Simulation summary

GeZr2SiO8 (Cmm2), lattice parameters set to HfZr2SiO8 values by PBE → orientationally averaged effective hole mass (harmonic average) 2.273 m₀
Sn2SbVO6 (Pmm2), on the lattice of Pb2SbVO6 by SCAN → magnetic moment 0.1 μB/atom
TiCoBi (F-43m) by PBEsol → D_calc 9.963 g/cm^3, nearest-neighbor distance averaged over all atoms 2.576 Å, a 5.949 Å, mean distance d_avg of the 4 nearest atoms from the Ti site 2.576 Å
PdVSi2 (Pmc21) by PBE → D_calc 6.130 g/cm^3, nearest-neighbor distance averaged over all atoms 2.459 Å, a 3.096 Å, lattice parameter b 6.547 Å, lattice parameter c 5.706 Å, mean distance d_avg of the 10 nearest atoms from the V site 2.684 Å
In3Hg5O4 (C2/m), at 5 GPa by PBE → near-Fermi-level density of states (DOS, window half-width ≈ 0.4 eV) 0.322 states/eV per atom
MgB2TiO6 (R-3), -1.6% (11-20) biaxial strain by SevenNet-0 (machine-learned potential) → cell volume per atom 9 Å³ per atom
Fe5Mn3 (Im-3m) by PBE → near-Fermi-level density of states (DOS, window half-width ≈ 0.2 eV) 1.165 states/eV per atom, near-E_F spin polarization 50.69 %, largest single-site spin moment (m_max) 2.137 μ_B
Zn2GeSiN4 (P21), +1.5% biaxial strain in the (100) plane by PBE → theoretical minimum direct band gap 2.326 eV
Pr2CuO4 (I4/mmm), -3% strain along the [100] axis, no transverse cell relaxation by PBEsol → magnetic moment 0.5 μB/atom
TiWAl6 (P4/mmm), -0.8% biaxial strain in the (001) plane by PET-OMAD-S (machine-learned potential) → min. optical phonon freq. at Γ (imag. as negative) 125.9 1/cm
WMoSe4 (P-6m2), -2% (0001) biaxial strain by rev-vdW-DF2 → strain-induced change in total energy 12.11 meV per atom, average of the two in-plane principal stresses (tension taken as positive) -4.741 GPa
TlSe (P63/mmc) by r2SCAN → a 5.126 Å, lattice parameter c 5.848 Å, D_calc 7.072 g/cm^3, nearest-neighbor distance averaged over all atoms 2.924 Å, shortest Se nearest-neighbour distance 2.924 Å, longest center-to-vertex distance in the Se coordination polyhedron 2.959 Å [lab value: TlSe (tetragonal, I4/mcm): density = 8.2 g/cm³]